Computed values

Fe5Ni3 (Cmmm), (221) facet
functional: r2SCAN
remark: on (221), with the saddle 0.01 eV below the gas
r2SCAN activation energy for H2O dissociation from the gas phase: 0.00 eV

Ta4C3N (Pm-3m), (100) surface
functional: r2SCAN
remark: on the Ta2CN side of (100), with the saddle 0.26 eV below the gas
r2SCAN activation energy for H2O dissociation from the gas phase: 0.00 eV

ZrCo3Ga2 (P-3m1), (10-14) facet
functional: r2SCAN
remark: on (10−14), with the saddle 0.55 eV below the gas
r2SCAN activation energy for H2O dissociation from the gas phase: 0.00 eV

NP-LaPtSn, (101) facet
functional: r2SCAN
remark: on (101), with the saddle 0.92 eV below the gas
r2SCAN activation energy for H2O dissociation from the gas phase: 0.00 eV

Zr4GeN2 (Cmcm), (130) surface
functional: r2SCAN
remark: on (130), with the saddle 0.72 eV below the gas
r2SCAN activation energy for H2O dissociation from the gas phase: 0.00 eV

TiCoSi (Pnma), (101) facet
functional: r2SCAN
remark: on (101), with the saddle 0.90 eV below the gas
r2SCAN activation energy for H2O dissociation from the gas phase: 0.00 eV

Hf3TaC4 (P4/mmm), (110) facet
functional: r2SCAN
remark: on (110), with the saddle 0.49 eV below the gas
r2SCAN activation energy for H2O dissociation from the gas phase: 0.00 eV

C54 TiGe2 (Fddd), (131) surface
functional: r2SCAN
remark: on (131), with the saddle 0.50 eV below the gas
r2SCAN activation energy for H2O dissociation from the gas phase: 0.00 eV

Hf2NbIn (P4/mmm), (001) facet
functional: r2SCAN
remark: on the Hf side of (001), with the saddle 0.68 eV below the gas
r2SCAN activation energy for H2O dissociation from the gas phase: 0.00 eV

ScZrN2 (R-3m), (10-14) surface
functional: r2SCAN
remark: on (10−14), with the saddle 0.51 eV below the gas
r2SCAN activation energy for H2O dissociation from the gas phase: 0.00 eV

Pd7B3 (P63mc), (21-30) surface
functional: r2SCAN
remark: on (21−30), O next to B, H to Pd
r2SCAN activation energy for H2O dissociation from the gas phase: 0.19 eV
r2SCAN E_act for H2O_ads dissociation: 0.74 eV
E_TS(H2O dissociation, r²SCAN): 0.195 eV
energy of dissociatively adsorbed H2O with adjacent fragments, using the r²SCAN functional: -1.24 eV

Ti2VMo2 (R-3m), (11-20) facet
functional: r2SCAN
remark: on (11−20), with the saddle 0.86 eV below the gas
r2SCAN activation energy for H2O dissociation from the gas phase: 0.00 eV

HfTi3N (C2/m), (31-2) facet
functional: r2SCAN
remark: on (31−2), with the saddle 0.84 eV below the gas
r2SCAN activation energy for H2O dissociation from the gas phase: 0.00 eV

Y4Ge3 (I-43d), (211) facet
functional: r2SCAN
remark: on the first side of (211), with the saddle 1.03 eV below the gas
r2SCAN activation energy for H2O dissociation from the gas phase: 0.00 eV

NiAuIn (P63/mmc), (10-12) facet
functional: r2SCAN
remark: on (10−12), next to Ni
r2SCAN activation energy for H2O dissociation from the gas phase: 0.43 eV
r2SCAN E_act for H2O_ads dissociation: 0.95 eV
E_TS(H2O dissociation, r²SCAN): 0.434 eV

Sm2Cd3Sn3 (Pmmm), (112) facet
functional: r2SCAN
remark: on (112), with the saddle 0.13 eV below the gas
r2SCAN activation energy for H2O dissociation from the gas phase: 0.00 eV